Computed values

| Crystal | System | Method | Remark | E_seg at the most stable segregation site, relative to a substitutional site in bulk CoSi2 (negative if bound) [eV] |
|---|---|---|---|---|
| C substituting for Si at the Σ3 (112)[1-10] symmetric tilt grain boundary in fluorite CoSi2 | one solute atom per 1.04 nm² | r2SCAN | not checked against measurements | -0.88 |